N on O's site in monoclinic HfO2 (P21/c) (on the O site with 3 Hf neighbours at a mean 2.08 Å, net spin 1 μB at charge +2 and 0 μB at charge +1, in a metastable form at charge +1) was studied in DFT (r2SCAN) (remark: it has rearranged away from the named sites; one charge is never the lowest (negative U); such values missed their lab check), where its effective phonon energy ħΩ in charge state +2, along the +2/+1 configuration coordinate equals 22 meV, its Franck–Condon shift dFC in charge state +1, from the geometry of charge state +2 equals 1.28 eV, its Huang–Rhys factor in charge state +1, starting from the geometry of charge state +2 equals 46, its effective phonon energy ħΩ in charge state +1, along the +2/+1 configuration coordinate equals 24 meV and its emission linewidth at 0 K for electron capture by the +2 charge state equals 0.44 eV.